At the HSE06 level, the (101) surface of Sc2Cu2Sn [P4/mbm] (4.7 Å film) (remark: doubtful: it includes the strain energy of another functional's geometry) shows a surface formation energy of 1.5 J/m².
At the r2SCAN+SOC level, the (11-20) surface of NiAs-type TiSe [P63/mmc] (6.7 Å film) (remark: doubtful: it includes the strain energy of another functional's geometry) shows a surface formation energy of 0.9 J/m².